Ge3C (#115); LDA; mean density of states in a window of roughly ±0.2 eV centred on E_F 0.103 states/eV per atom
Pd2Ge (P63/mmc); LAK; mean density of states in a window of roughly ±0.2 eV centred on E_F 0.435 states/eV per atom
Hf2NS (P4/mmm); MS2; mean density of states in a window of roughly ±0.2 eV centred on E_F 0.480 states/eV per atom; average v_F 8.481 10⁵ m/s
HfNbSe4 (#10); r2SCAN+rVV10; mean density of states in a window of roughly ±0.2 eV centred on E_F 0.407 states/eV per atom
W3Ge2Si4 (#42), +2.4% uniaxial strain along [010]; PBE (remark: doubtful); mean density of states in a window of roughly ±0.2 eV centred on E_F 0.114 states/eV per atom
W4MoC5 (#8), at 20 GPa; LDA; mean density of states in a window of roughly ±0.2 eV centred on E_F 0.159 states/eV per atom
GeTiCSn (#156), on the lattice of GeSiCSn; PBEsol+SOC (remark: doubtful); mean density of states in a window of roughly ±0.2 eV centred on E_F 0.360 states/eV per atom
TaVW2 (#47), on the lattice of TaTiW2; WC; mean density of states in a window of roughly ±0.2 eV centred on E_F 0.953 states/eV per atom; average v_F 4.802 10⁵ m/s